Calculations on K₃Pr₂HoSe₆ [C2/m] with r²SCAN+rVV10 yield a hole effective mass along the a axis of 0.54 m₀, a mh* along b of 0.54 m₀ and an effective hole mass along the ab-plane normal of 2.8 m₀.
Calculations on Sc5ZrAl6 [Immm] with DFT (r2SCAN) yield a Sc 3d orbital occupancy per atom of 2.0, a band center ε_3d − EF of occupied Sc states of -1.99 eV, a Zr 4d orbital occupancy per atom of 3.3, a band center ε_4d − EF of occupied Zr states of -2.14 eV, an Al 3p orbital occupancy per atom of 2.3 and a band center ε_3p − EF of occupied Al states of -2.88 eV.
Calculations on La₂Rh₇P₄ [Pmn2₁] with DFT (r2SCAN) yield a ⟨V_Bader⟩(La) of 19.3 Å^3, a ⟨V_Bader⟩(Rh) of 16.2 Å^3 and a ⟨V_Bader⟩(P) of 14.4 Å^3.
Calculations on Cs₃La₂DySe₆ [C2/m] with hybrid DFT (HSE06) (remark: 4f levels left out) yield a computed band gap of 2.80 eV.
With DFT (r2SCAN), we obtain for Ti₂Ni₃Si₄ [Cmce] an unscreened Drude plasma frequency ħω_p of 2.81 eV, a lowest bare plasma energy over all polarisations of 2.21 eV, an energy of the lowest plasmon mode of 19.94 eV, a percentage of solar radiation absorbed by an opaque slab of 47 %, a light transmittance τv of a 10 nm layer of 25 % and a hyperbolic bandwidth of 0.00 eV.
Calculations on NaLuCr₂O₈ [I4̄m2] with DFT (r2SCAN) yield an average electron effective mass of 1.30 m₀.
Calculations on Sc4Pd2CuAu [R-3m] with DFT (r2SCAN) yield a Sc 3d orbital occupancy per atom of 1.8, a band center ε_3d − EF of occupied Sc states of -2.25 eV, a Pd 4d orbital occupancy per atom of 9.3, a band center ε_4d − EF of occupied Pd states of -3.62 eV, a Cu 3d orbital occupancy per atom of 9.7 and a band center ε_3d − EF of occupied Cu states of -3.29 eV.
Calculations on ZrCo₂Ga₃ [P6/mmm] with DFT (r2SCAN) yield a mean imaginary part of the interband dielectric function from 800 to 2500 nm of 35.
With DFT (r2SCAN), we obtain for Hf₂CrB₂ [P4/mbm] an electronic density of states N(EF) with SO coupling of 0.40 per eV per atom and a cohesive energy Ec including the spin-orbit interaction of 6.18 eV/atom.
Calculations on NaLiOsCl₆ [P3̄1c] with DFT (r2SCAN) yield an EFG Vzz (Na) of -0.28 ×10²¹ V/m², a Na quadrupolar asymmetry parameter ηQ of 0.46, a magnitude of e²qQ/h at the Na site of 0.692 MHz, a highest Na NQR frequency of 0.358 MHz, an EFG Vzz (Li) of 0.017 ×10²¹ V/m² and a Li quadrupolar asymmetry parameter ηQ of 0.19.
With r²SCAN + SOC, we obtain for SrCu₂S₂ [I4/mmm] a valence-band spin splitting Δv of 0.00 meV, a linear-in-k valence-band spin-splitting parameter of 0.00 eV Å, a conduction-band spin splitting of 0.00 meV and a spin-splitting parameter α of the conduction band of 0.00 eV Å.
Calculations on YGeSe [P4/nmm] with DFT (r2SCAN) yield a worst-axis ρ0λ of 262 ×10⁻¹⁶ Ω m².
Calculations on Ta5Ge [Cmmm] with DFT (r2SCAN) yield a bulk modulus B0 of 201 GPa.
With r²SCAN+U+rVV10, we obtain for Mn3CrO8 [R-3m] a mean atomic volume of 10.5 Å^3/atom.
Calculations on RbBiNiCl₆ [P312] with r²SCAN+U+rVV10 yield an in-plane (ab) hole effective mass of 18 m₀ and a c-axis hole effective mass of 23 m₀.
Calculations on La₂Ir₃PtSb₄ [P4̄m2] with DFT (r2SCAN) yield a spectral position of the reflectivity minimum of 570 nm and a reflectivity at the bottom of the spectral dip of 38 %.
With DFT (r2SCAN), we obtain for IrIn [C2/m] a N(EF) of 0.49 per eV per atom.
With r²SCAN+rVV10, we obtain for BaPtBi [Imma] a ΔHf of -0.84 eV/atom.
With DFT (r2SCAN), we obtain for LaIrPt [Imma] a bulk modulus B0 of 173 GPa.
With DFT (r2SCAN), we obtain for hexagonal Y(OH)3 [P63/m] an energy separation between the two highest valence bands of 0.65 eV.
Calculations on Cu4GeP8 [I41/a] with DFT (r2SCAN) yield an in-plane (ab) hole effective mass of 0.95 m₀ and a c-axis hole effective mass of 0.89 m₀.
Calculations on SrMnIrAs₂ [I4̄m2] with DFT (r2SCAN) yield a ⟨V_Bader⟩(Sr) of 18.9 Å^3, a ⟨V_Bader⟩(Mn) of 11.8 Å^3, a ⟨V_Bader⟩(Ir) of 22.6 Å^3 and a ⟨V_Bader⟩(As) of 23.7 Å^3.
With DFT (r2SCAN), we obtain for LaCu9Al2 [I41/amd] a mean atomic volume of 14.1 Å^3/atom.
Calculations on CdInPuCl₆ [P3̄1c] with r²SCAN+U yield a Pu 5f orbital occupancy per atom of 5.2, a VBM-referenced center of mass of the occupied Pu 5f partial DOS of -0.58 eV, a Cl 3p orbital occupancy per atom of 5.5 and a VBM-referenced center of mass of the occupied Cl 3p partial DOS of -2.74 eV.